* cubic MoZr$_7$ (space group #229): DFT (PBE) ρ$_{calc}$ 7.04 g cm⁻³, energy relative to the most stable decomposition products 140 meV per atom, E$_{coh}$ 6.10 eV per atom, total DOS at the Fermi energy 1.70 per eV per atom
* rhombohedral Ti$_5$AlC$_3$H (space group #160): r²SCAN+rVV10 volume 12 Å^3/atom
* cubic Zn$_3$Ni$_4$Ge$_5$ (space group #215), wavelength: 633, thickness: 10: PBEsol, from the optical spectrum free-carrier plasma energy 6.56 eV
* B1 YN: r²SCAN+rVV10 CBM effective mass 0.22 m0
* hexagonal Pt$_4$KGe (space group #187): DFT (r2SCAN) principal component of the electric field gradient at the potassium nucleus 0.76 10²¹ V/m², asymmetry parameter of the electric field gradient at the potassium site 0.00, ³⁹K NQR frequency 0.55 MHz, ³⁹K quadrupole coupling constant C$_Q$ 1.11 MHz
* orthorhombic CdBaSi (space group #74): r²SCAN+rVV10 ρ$_{calc}$ 5.43 g cm⁻³, energy relative to the most stable decomposition products -8 meV per atom, E$_{coh}$ 3.24 eV per atom, total DOS at the Fermi energy 0.47 per eV per atom
* orthorhombic HfOCl$_2$ (space group #71): r²SCAN+rVV10 net spin moment 0.0 μB/atom
* orthorhombic NbO$_2$Br (space group #62): hybrid DFT (HSE06) theoretical direct band gap 2.83 eV
* SnIF (space group P3m1): DFT (r2SCAN) volume 26 Å^3/atom
* Ti3SnH2 (space group P42/mmc): DFT (r2SCAN) (remark: the magnetic order is undecided) net spin moment 0.2 μB/atom
* trigonal Cd$_2$LiCl$_5$ (space group #156): r²SCAN+D4 ΔE$_f$ -1.6 eV per atom
* tetragonal CaSr$_2$Si$_3$P$_6$ (space group #122): hybrid DFT (HSE06) theoretical direct band gap 1.94 eV
* thortveitite-type In$_2$Ge$_2$O$_7$ (space group #12): hybrid DFT (HSE06) ΔE$_f$ -1.7 eV per atom
* Ca2MgSi2O7 (space group P-421m): an optimally tuned hybrid (PBE-based) theoretical energy difference ΔE$_g$ between the smallest direct and fundamental band gaps using the optimally tuned (OT) hybrid 0.50 eV, optimally tuned α$_{SR}$ 34.6 %, Wannier spread Ω of the orbital used for tuning 0.97 Å²
* cubic PtZrSr (space group #216): r²SCAN, from the optical spectrum free-carrier plasma energy 4.24 eV
* triclinic BeHgCl$_3$ (space group #2): r²SCAN+rVV10 net spin moment 0.0 μB/atom